First-principles data

Ta₂Te₃, neutral point defect V_Te (site 3 of 3) in a sheet, periodic cell with 30 atoms; PBEsol; work function Φ: 4.33 eV
cubic Ca₂RhPd (space group Fm-3m, No. 225), neutral point defect Hᵢ, periodic cell with 32 atoms; OFR2; near-Fermi-level density of states (DOS, window half-width ≈ 0.4 eV): 0.402 states/eV per atom
(100)-oriented tetragonal NbPd₄ surface (space group I4/m, No. 87), 12.5 Å thick layer; PBEsol; work function Φ: 4.55 eV
BaBi2Al2O7 (space group R32), Sn substituting for Bi, 1 in 8; HSE06; calculated max. energy gap near E_F: 1.969 eV; calculated E_LUMO − E_HOMO: 1.930 eV; total magnetization of the cell: 1 μ_B; maximum atom-resolved spin moment: 0.112 μ_B
(110)-oriented tetragonal Ni₄Si surface (space group I4/m, No. 87), 15.3 Å thick layer; r2SCAN+rVV10; surface energy per unit area: 3.02 J/m^2
monoclinic Hf₂VS₃Se₃ (space group Cm, No. 8), two-dimensional structure, 2-layer; HSE12s; total magnetic moment per atom: 0.17 μB per atom
monoclinic Nb₃B₄ (space group C2/m, No. 12), point defect Ta_Nb (7-fold site), on 1 of 15 sublattice sites; HSE06; energy of substitution: 0.00 eV
Ti2NbCo3 (space group Imma), (001) surface, 17.6 Å film; r2SCAN; near-Fermi-level density of states (DOS, window half-width ≈ 0.2 eV): 0.759 states/eV per atom
(110)-oriented tetragonal HfTaMn₂ surface (space group P4/mmm, No. 123), 4.3 Å thick layer; HSE06 (remark: doubtful); work function Φ: 4.36 eV
trigonal MoCu₂Al₆ (space group P-3m1, No. 164), neutral point defect Cu_Mo, periodic cell with 36 atoms; r2SCAN; mean outward NN displacement Δr around the defect: -0.064 Å; greatest distance moved by any host atom: 0.122 Å
vacancy-ordered double perovskite Cs2TeBr6 (space group Fm-3m), Cl substituting for Br, 1 in 24; PBEsol; energy of substitution: -0.20 eV
Y5AgCu2 (space group I4/mcm), neutral Cu-on-Y antisite (12-fold site), 32-atom cell; r2SCAN; mean outward NN displacement Δr around the defect: -0.128 Å; greatest distance moved by any host atom: 0.579 Å
TaW3S2Se6 (space group Pm), neutral Se-on-W antisite (site 2 of 3), 24-atom cell; OFR2; near-Fermi-level density of states (DOS, window half-width ≈ 0.4 eV): 0.190 states/eV per atom
ReO3-type WO₃, point defect Au_W, on 1 of 8 sublattice sites; LDA; calculated E_LUMO − E_HOMO: 0.000 eV
monoclinic ZrTiSe₂Te₂ (space group P2/m, No. 10); rVV10; ΔH_f: -0.96 eV per atom
TaW2S6 (space group Cm), N substituting for S (site 1 of 6), 1 in 30; rVV10; energy of substitution: 1.61 eV
(010)-oriented orthorhombic OsTe₂ surface (space group Pnnm, No. 58), 12.8 Å thick layer; PBEsol; work function Φ: 4.74 eV
Hf₂SnS₆, two-dimensional structure; HSE06; electron affinity χ: 5.62 eV
RuNi3Al4 (space group P4/mmm), (110) surface, 4.2 Å film; HSE06; calculated electronic band gap: 0.00 eV
tetragonal Pd₅HgSe (space group P4/mmm, No. 123), neutral point defect V_Pd (12-fold site), periodic cell with 28 atoms; HSE06; near-Fermi-level density of states (DOS, window half-width ≈ 0.4 eV): 0.265 states/eV per atom
tetragonal SiS₂ (space group I-42d, No. 122); MACE-MPA-0 (machine-learned potential); single-crystal elastic constant C44: 25.44 GPa; polycrystalline Poisson's ratio ν (Hill average): 0.226; speed of sound (longitudinal, polycrystalline): 4.736 km s⁻¹; transverse sound velocity v_t of the polycrystalline aggregate: 2.818 km s⁻¹; Debye temperature (elastic): 325.6 K
orthorhombic SnSiGe₂C₄ (space group I2₁2₁2₁, No. 24); r2SCAN+D3(BJ)-ATM; calculated electronic band gap: 1.74 eV
(010)-oriented monoclinic Ag₂Te₃S surface (space group Cc, No. 9), 12.0 Å thick layer; WC (remark: doubtful: it includes the strain energy of another functional's geometry); surface energy per unit area: 0.42 J/m^2
ErTiGe, thin film exposing the (001) face, ca. 8 Å thick, outermost erbium exchanged for lanthanum; HSE06 (remark: doubtful); work function Φ: 2.42 eV
ScPt5Zn4 (space group P4/mmm), (110) surface, 6.1 Å film; r2SCAN (remark: doubtful); near-Fermi-level density of states (DOS, window half-width ≈ 0.2 eV): 0.351 states/eV per atom
Ti2Co6B (space group Fm-3m), (111) surface, 12.5 Å film; r2SCAN (remark: doubtful); surface energy per unit area: 2.67 J/m^2
(11-20)-oriented trigonal ScAu₂AgGa₂ surface (space group P-3m1, No. 164), 4.4 Å thick layer; r2SCAN+SOC; work function Φ: 4.45 eV
orthorhombic WAl₃ (space group Fmmm, No. 69); PET-OMAD-S (machine-learned potential); average volume per atom: 14.9 Å^3/atom
(100)-oriented orthorhombic Ag₂S₃ surface (space group Fdd2, No. 43), 15.0 Å thick layer; LDA; ionisation energy: 5.52 eV
triclinic RbHSeO₄ (space group P1, No. 1), neutral point defect V_O (site 3 of 12), periodic cell with 42 atoms; HISS; calculated max. energy gap near E_F: 5.420 eV; calculated E_LUMO − E_HOMO: 5.420 eV
tetragonal GeS₂ (space group I-42d, No. 122), point defect Ga_Ge, on 1 of 16 sublattice sites; r2SCAN; length of lattice vector a: 5.633 Å; unit-cell edge length c: 9.110 Å; average of the 4 shortest interatomic distances from the doping site: 2.277 Å; ΔV/V (per-atom volumes): -0.605 %
U3Si2C2 (space group I4/mmm), neutral U vacancy (18-fold site), 35-atom cell, from the pure elements; SevenNet-0 (machine-learned potential); formation enthalpy: 3.70 eV